First-principles data

TlAsSe3 (100) (space group No. 4), 19.1 Å thick layer by HISS => electron affinity χ 3.57 eV
Sn3SbBi3 (space group No. 2) by DFT-HSE06 => average DOS within approximately ±0.4 eV of the Fermi level 0.460 states/eV per atom
Au3Sn3Bi (space group No. 148) by TM => average DOS within approximately ±0.4 eV of the Fermi level 0.422 states/eV per atom
ZrIr4Sn6, film with its surfaces parallel to the (001) planes, approximately 10 Å thick, indexed in the ordered unit cell, with Pb on the outermost Sn sites by mBEEF => work function Φ 4.35 eV
Rh2Zn (space group No. 139) by DFT-HSE06 => theoretical band gap 0.00 eV
TaMo3Se6Te2 (space group No. 8), neutral V_Se (site 3 of 6), 24-atom supercell by DFT-HSE06 (remark: doubtful: the average over energy may be far from the value at the Fermi level itself, and can even change the other way) => average DOS within approximately ±0.4 eV of the Fermi level 0.138 states/eV per atom
LaBrI2, sheet by HISS => theoretical largest eigenvalue gap in the neighborhood of the Fermi level 3.956 eV, theoretical ε(lowest unoccupied) − ε(highest occupied) 3.956 eV
Fe6B2Si (space group No. 71), Mn_Fe (10-fold site), 1 out of 24 by SOGGA => average DOS within approximately ±0.4 eV of the Fermi level 0.909 states/eV per atom, spin polarization near EF -29.65 %, net μ_spin per cell 42.07 μB, maximum local spin moment 2.254 μB
Cd2Zn6SeS5Te2 (space group No. 8) by DFT-r2SCAN => V/N 23.5 A^3/atom
orthorhombic SiP2 (space group No. 62), free-standing 2D crystal, 3 layers thick by HISS => electron affinity χ 3.99 eV
Zr4AlN2 (space group No. 63) by PET-OMAD-S (machine-learned potential) => enthalpy of formation -1.30 eV per atom
Hf3Ti3C2N4 (space group No. 156), Mo_Hf (site 2 of 3), 1 out of 12 by DFT-HSE06 => substitution energy 2.52 eV